Computed values

Crystal, Symmetry, Functional, Single-crystal elastic constant C44 [GPa], Poisson's ratio from the Hill-averaged bulk and shear moduli, Longitudinal sound speed in the polycrystalline material [km s⁻¹], Polycrystalline shear wave velocity [km s⁻¹], Elastic-constant Debye temperature TD [K]
Sb4 Y2 Zn1, P-4m2, PET-OMAD-S (machine-learned potential), 38.05, 0.264, 3.999, 2.263, 255.2